{"compound": "reaction Ru(CH3)Cl3* + H* → RuCl3* + CH4* on the Ru(0001) surface", "method": "harmonic transition-state theory on RPBE//rev-vdW-DF2", "remark": "the saddle is only one stage's, and another may be higher; DFT didn't follow the whole path", "log10 of the forward rate constant in s⁻¹ (200 °C, per site at unit coverages)": 7.9, "log10 of the forward rate constant in s⁻¹ (300 °C, per site at unit coverages)": 8.9, "log10 of the forward rate constant in s⁻¹ (400 °C, per site at unit coverages)": 9.6, "log10 of the backward rate constant in s⁻¹ (300 °C, per site at unit coverages)": 5.9}
{"compound": "surface reaction between Al(CH3)3* and MoO2F2* giving Al(CH3)3F* and MoO2F* on molybdenum (110)", "method": "harmonic transition-state theory on rev-vdW-DF2", "remark": "this method missed its lab check on barriers; only an estimate, as no saddle converged; further bonds break past the saddle", "log10 of the forward rate constant in s⁻¹ (200 °C, per site at unit coverages)": 8.3, "log10 of the forward rate constant in s⁻¹ (300 °C, per site at unit coverages)": 9.2, "log10 of the forward rate constant in s⁻¹ (400 °C, per site at unit coverages)": 9.8, "log10 of the backward rate constant in s⁻¹ (300 °C, per site at unit coverages)": 7.4}